Zn4SeS3 (P-43m, cubic), Si_Zn, alloy with an ordered atomic arrangement
functional: DD-RSH-CAM
dNN(Si–S) at q = +2: 2.14 Å
displacement of Si from the lattice site in charge state +2: 0.03 Å
dNN(Si–S) at q = 0: 2.43 Å
displacement of Si from the lattice site in charge state 0: 0.53 Å
dNN(Si–S) at q = -1: 2.43 Å
displacement of Si from the lattice site in charge state -1: 0.89 Å